Calculated properties

stannite-type HgCu2SiTe4, tin-for-copper substitution, substituted fraction x = 1/8 by r2SCAN → calculated gap between filled and empty levels 0.000 eV
strontium rhodium phosphide SrRh2P2 in #154 by optB88-vdW → calculated gap between filled and empty levels 0.156 eV
ordered In0.5Ga0.5P0.25Sb0.75 in #156, neutral indium-on-antimony antisite defect (site 3 of 3), supercell of 32 atoms by PBEsol → calculated gap between filled and empty levels 0.000 eV
thallium manganese tin telluride Tl2MnSnTe4 in #121, neutral tellurium-on-tin antisite defect, supercell of 32 atoms by N12 (remark: not the ground state) → calculated gap between filled and empty levels 0.090 eV
lanthanum iron aluminum oxide La2FeAlO6 in #87, cadmium-for-iron substitution, substituted fraction x = 1/4 by SCAN0 (remark: not the ground state) → calculated gap between filled and empty levels 3.242 eV, net spin moment of the cell 12 μB, largest spin moment on one atom 4.275 μB
beta-cadmium oxalate, phosphorus-for-carbon substitution, substituted fraction x = 1/8 by HISS → calculated gap between filled and empty levels 2.910 eV, net spin moment of the cell 1 μB, largest spin moment on one atom 0.182 μB
ordered Sn0.5Si0.125Ge0.375 in #6, neutral silicon-on-germanium antisite defect (next to 1 Si and 3 Sn), supercell of 32 atoms by r2SCAN → calculated gap between filled and empty levels 0.000 eV
Sn2GeSi3N8 in R3m, Bi substituting for Sn (4-fold site), 1 in 4 by r2SCAN+rVV10 → calculated gap between filled and empty levels 0.000 eV
zirconium silicate in #141, beryllium-for-silicon substitution, substituted fraction x = 1/8 by HSE06 (remark: doubtful: the run may have ended in a false, metastable or unconverged electronic or spin state) → calculated gap between filled and empty levels 0.000 eV
RuAl2 in Fddd, Pb substituting for Ru, 1 in 8 by r2SCAN+SOC → calculated gap between filled and empty levels 0.000 eV
rock-salt SnSe in Fm-3m, Ta substituting for Sn, 1 in 16 by r2SCAN+rVV10 (remark: doubtful: the moment doesn't fit the electron count, so bands are partly filled on this k-mesh) → calculated gap between filled and empty levels 0.000 eV
BiGa2SbO8 in #65, neutral gallium-on-bismuth antisite defect, supercell of 48 atoms by HSE06 → calculated gap between filled and empty levels 1.433 eV, net spin moment of the cell 2 μB, largest spin moment on one atom 0.811 μB
Sb4Te2S in #166, neutral antimony-on-tellurium antisite defect, supercell of 28 atoms by r2SCAN+D3(BJ) → calculated gap between filled and empty levels 0.000 eV
calcium antimonide CaSb in #160, phosphorus-for-antimony substitution (site 2 of 2), substituted fraction x = 1/16 by PBEsol → calculated gap between filled and empty levels 0.000 eV
Cu3K2Ge5O14 in #2, gallium-for-germanium substitution (site 3 of 3), substituted fraction x = 1/5 by MS0 → calculated gap between filled and empty levels 0.212 eV
strontium platinum oxide SrPtO3 in #63, neutral oxygen monovacancy (4-fold site), supercell of 30 atoms by TM → calculated gap between filled and empty levels 0.000 eV
lanthanum rhodium carbide LaRhC2 in #76, neutral rhodium self-interstitial, supercell of 32 atoms by HSE06 → calculated gap between filled and empty levels 0.000 eV
HfS3 in P21/m, Co substituting for Hf, 1 in 8 by CAM-B3LYP → calculated gap between filled and empty levels 2.656 eV, net spin moment of the cell 1 μB, largest spin moment on one atom 2.227 μB
dibarium silicide in #62 by rev-vdW-DF2 (remark: doubtful: the k-points may have missed a band edge, or a crossing of bands) → calculated gap between filled and empty levels 0.135 eV
indium aluminum selenide InAlSe3 in #9, titanium-for-indium substitution, substituted fraction x = 1/6 by HSE06+D3(BJ) → calculated gap between filled and empty levels 1.988 eV, net spin moment of the cell 1 μB, largest spin moment on one atom 0.875 μB
černýite (copper cadmium tin sulfide), sodium-for-tin substitution, substituted fraction x = 1/4 by PBEsol → calculated gap between filled and empty levels 0.000 eV
ordered Ge0.3125Si0.6875 in #8, neutral germanium monovacancy (site 4 of 5), supercell of 32 atoms by TASK → calculated gap between filled and empty levels 0.000 eV
LiLa2FeO6 in R-3, Si substituting for Li, 1 in 4 by PBEsol (remark: not the ground state) → calculated gap between filled and empty levels 0.042 eV
BaCu2O2 in I41/amd, As substituting for O, 1 in 12 by DD-r2SCANH → calculated gap between filled and empty levels 1.452 eV, net spin moment of the cell 1 μB, largest spin moment on one atom 0.223 μB
stannite HgCu2GeS4 in #121, molybdenum-for-mercury substitution, substituted fraction x = 1/4 by LDA+U (remark: doubtful: the moment doesn't fit the electron count, so bands are partly filled on this k-mesh) → calculated gap between filled and empty levels 0.000 eV
indium gallium arsenide In5Ga2As7 in #119, neutral arsenic monovacancy (site 2 of 4), supercell of 28 atoms by r2SCAN+D4 → calculated gap between filled and empty levels 0.000 eV
zirconium vanadium oxide ZrVO4 in #12, neutral oxygen monovacancy (site 1 of 4), supercell of 36 atoms by r2SCAN → calculated gap between filled and empty levels 0.291 eV
ordered Rb1.5K0.5NaBi in #156, neutral lithium interstitial, supercell of 32 atoms by HSE06 → calculated gap between filled and empty levels 0.000 eV
Ge2Si in #25, neutral germanium monovacancy (site 5 of 8), supercell of 48 atoms by GFN1-xTB (tight binding) → calculated gap between filled and empty levels 0.000 eV
zinc-blende mercury selenide in #216, gold-for-mercury substitution, substituted fraction x = 1/16 by N12 → calculated gap between filled and empty levels 0.000 eV
ordered Ta1.75Nb0.25C in #156, boron-for-carbon substitution (site 4 of 4), 8.33% B doping by HSE06 → calculated gap between filled and empty levels 0.000 eV
HgAg4Ge2S7 in #9, bismuth-for-sulfur substitution (site 2 of 7), substituted fraction x = 1/14 by PBEsol → calculated gap between filled and empty levels 0.000 eV